Computed values

Mg2Cd3Te5 (space group C2), (100) facet, 10.2 Å thick film
functional: HSE06 hybrid DFT
valence band maximum below the vacuum level: 5.73 eV

PtTeCl2, neutral platinum monovacancy (V(Pt)) in a sheet, periodic cell with 32 atoms
functional: HISS
remark: doubtful
valence band maximum below the vacuum level: 7.28 eV

CoO8Cl2, sheet
functional: r2SCAN meta-GGA
valence band maximum below the vacuum level: 7.71 eV

Pb3S2Se (space group Immm), (100) facet, 8.4 Å thick film
functional: LAK
valence band maximum below the vacuum level: 4.74 eV